Calculated properties

compound	system	method	remark	Al 2p core-level shift with respect to the mean binding energy in the a-Al₂O₃ interior [eV]
Al2O3 on Ga-terminated GaAs(001)	Al atom (bonded to 5 O at 1.84 to 2.05 Å; 1.8 Å into the amorphous Al2O3 from the interface) in a stack	HSE06 ΔSCF	atoms' shifts narrowly missed their lab check; one small model of the interface; the frozen core made Al's shifts 12% off in test molecules	0.58